Simulation summary

r2SCAN+SOC predicts that a neutral molybdenum monovacancy (next to 8 Mo) in Mo5V3 in Im-3m, #229 (Mo-rich limit, 32-atom supercell) (remark: doubtful: the cell, or its vacuum, may be too small for this result) has a formation energy E_f of 3.8 eV.
SevenNet-l3i5 (machine-learned potential) predicts that a La2OS2(010) slab in Cmc2_1, #36 (film thickness 22.9 Å) has a specific surface energy of 0.8 J m⁻².
HISS gives Ni3Fe2Mn in Amm2, #38 a net spin moment of 2.0 μB per atom.
SOGGA predicts that Al2Cu2Pd2TiZr in P-4m2, #115 has a density of states N(E) averaged over approximately EF ± 0.4 eV of 0.458 states/eV per atom.
MACE-MPA-0 (machine-learned potential) predicts that PtPd3Nb6Ta6 in R3, #146 has a bulk modulus B0 of 195 GPa.
DFT (LDA) gives Sn7GaSi6Ge10 in P1, #1 (large pair separation) (remark: doubtful: it includes the strain energy of another functional's geometry) a binding energy Eb of the defect pair (negative for attraction) of 0.149 eV.
DFT (LDA) predicts that AsSBr in P2_1/m, #11 has a calculated widest DOS gap near the Fermi level EF of 1.137 eV and a calculated highest occupied to lowest unoccupied eigenvalue gap of 1.137 eV. When AsSBr (phase not stated) is measured, the optical gap is 2.67 eV (absorption edge).
hybrid DFT (HSE06) gives a neutral hydrogen interstitial defect in stillwellite-type strontium borophosphate (24-atom simulation cell) (remark: doubtful: differences from other cells or methods may come from unequal k-meshes, smearings or other settings) a largest atomic spin magnetic moment of 0.688 μB.
optB88-vdW gives the (001) surface of eta-AuSn4 in Ccce (6.5 Å film) a WF of 4.2 eV.
DFT (r2SCAN) gives a substitutional beryllium impurity at the silicon site in Y5Si3 in P6_3/mcm, #193 (sublattice concentration 1/18) a unit-cell edge length a of 8.445 Å, a lattice constant c of 6.420 Å, a mean dopant-site bond length (CN = 11) of 3.186 Å and a relative variation of the volume per atom of 0.059 %.
DFT (r2SCAN) predicts that a substitutional copper impurity at the gallium site in chromium gallium carbide MAX phase in P6_3/mmc, #194 (sublattice concentration 1/8) has a density of states N(E) averaged over approximately EF ± 0.4 eV of 0.765 states/eV per atom.
DFT (r2SCAN) gives a neutral Pd vacancy (site 2 of 5) in YTi3Pd12 in P4/mmm (32-atom cell) an average outward relaxation of the first-neighbor shell around the defect of -0.050 Å and a largest atomic shift in the host crystal of 0.083 Å.
r2SCAN+D3(BJ) predicts that HfTeSe4 in C2/m has a mean spacing of neighbouring layers of 6.146 Å.
DFT (r2SCAN) gives a HfCu2Sr2Se5(010) slab in C2/m, #12 (film thickness 4.0 Å) an electron affinity (EA) of 3.0 eV.
DFT (PBEsol) predicts that an ordered MgS0.5Se0.5(100) slab in Pmmn, #59 (film thickness 3.8 Å) has a calculated direct band gap of 1.903 eV.
DFT (PBEsol) gives a neutral scandium monovacancy (site 1 of 2) in Sc6O5 in C2/m, #12 (O-rich limit, 33-atom supercell) a formation energy E_f of -4.1 eV.
hybrid DFT (HSE06) predicts that a neutral hafnium monovacancy (site 1 of 2) in TiNb2Hf2C5 in R3m, #160 (40-atom supercell, referenced to the pure elements) (remark: doubtful: it includes the strain energy of another functional's geometry) has a formation energy E_f of 8.0 eV.
PET-OMAD-S+D3(BJ) (machine-learned potential) predicts that ordered Hf0.8Zr0.2Se2 in C2/m, #12 has a bulk modulus B0 of 43 GPa.
DFT (PBEsol) predicts that a ZnRh3Cr2(101) slab in P4/mmm, #123 (film thickness 5.7 Å) has a WF of 4.3 eV.
DFT (PBEsol) gives a substitutional oxygen impurity at the nitrogen site (site 3 of 4) in ordered Sc0.875Al0.125N in P2/m, #10 (sublattice concentration 1/16) a substitution energy of -3.2 eV.
DFT (r2SCAN) gives Al4NiRh2 in R-3m, #166 a unit-cell edge length a of 4.139 Å, a lattice constant c of 20.03 Å, a density of 6.244 g cm⁻³, a ⟨dNN⟩ of 2.497 Å and a minimum interatomic distance of 2.459 Å.
DFT (PBEsol) predicts that a substitutional copper impurity at the zinc site (site 2 of 2) in Zn2HgBeS4 in R3m, #160 (sublattice concentration 1/8) has a substitution energy of 1.3 eV.
DFT (PBEsol) gives a substitutional sulfur impurity at the chlorine site in YCaO2Cl in C2/m, #12 (sublattice concentration 1/6) a substitution energy of 3.1 eV.
hybrid DFT (HSE06) gives a neutral selenium monovacancy in GaZn2LiSe4 in I-42m, #121 (40-atom supercell, referenced to the pure elements) (remark: doubtful: it includes the strain energy of another functional's geometry) a formation energy E_f of 3.2 eV.